First-principles data

formula & symmetry & case & theory & result \\
\hline
Cu5S2SeTe2 & R3m & - & r²SCAN+D3(BJ)-ATM & DOS within ~0.2 eV of EF 0.722 states/eV per atom \\
ZnZrNi2 & P4/mmm, #123 & cell parameters taken from MgZrNi2 & HSE06 & DOS within ~0.2 eV of EF 0.456 states/eV per atom; ⟨vF⟩ 5.377 10⁵ m/s \\